Calculated properties

crystal; symmetry; system; method; result
Y4ScAs5; #87; Hf_Sc, 1 out of 4; r²SCAN; density of states N(E) averaged over approximately EF ± 0.4 eV 0.111 states/eV per atom
TiIrCo6; #123; neutral v_Co (next to 8 Co and 4 Ir), 32-atom simulation cell; GGA-PBEsol; "density of states N(E) averaged over approximately EF ± 0.4 eV 1.467 states/eV per atom; degree of spin polarisation around EF 0.60 %; total spin moment per cell 3.788 Bohr magnetons; largest atomic spin magnetic moment 0.674 Bohr magnetons"
La2Pt4Al3Si; #21; Ga_Pt (site 3 of 3), 1 out of 12; r²SCAN; density of states N(E) averaged over approximately EF ± 0.4 eV 0.524 states/eV per atom
Ca2PtPd3Si4; #115; neutral Pt_Pd (5-fold site), 40-atom simulation cell; r²SCAN; density of states N(E) averaged over approximately EF ± 0.4 eV 0.431 states/eV per atom
ScFe4Al8; I4/mmm; neutral Sc-on-Fe antisite, 26-atom cell; HSE; "density of states N(E) averaged over approximately EF ± 0.4 eV 0.311 states/eV per atom; degree of spin polarisation around EF -18.85 %; total spin moment per cell 14.23 Bohr magnetons; largest atomic spin magnetic moment 2.566 Bohr magnetons"
Zr2B; #160; neutral v_Zr (site 1 of 4), 24-atom simulation cell; r²SCAN-L; density of states N(E) averaged over approximately EF ± 0.4 eV 0.803 states/eV per atom
La2ScPt3Si4; #115; -; v2-sregTM; density of states N(E) averaged over approximately EF ± 0.4 eV 0.421 states/eV per atom
delafossite PtCoO2; -; Ni_Co, 14.3% Ni substitution; r²SCAN+rVV10; "density of states N(E) averaged over approximately EF ± 0.4 eV 0.240 states/eV per atom; degree of spin polarisation around EF 33.80 %; total spin moment per cell 1.757 Bohr magnetons; largest atomic spin magnetic moment 1.444 Bohr magnetons"